First-principles data

[LDA against the same structure] tetragonal F2IKPb (I4mm), compare: structure: relative energy ΔE_LDA with respect to the trial's reported lower-energy structure = 4 meV/atom
[LDA against the same structure] orthorhombic BCU (Pnma), compare: structure: relative energy ΔE_LDA with respect to the trial's reported lower-energy structure = 20 meV/atom